VMnAl2 in P4/mmm (+3% biaxial strain in the (001) plane, other dimensions held) was studied in LDA (remark: doubtful), where its avg. Fermi velocity vF equals 2.939 10⁵ m/s.
iron monosilicide in #221 (uniaxial ε_[001] = -1.5%, ε⊥ = 0) was studied in r2SCAN (remark: doubtful), where its avg. Fermi velocity vF equals 1.491 10⁵ m/s.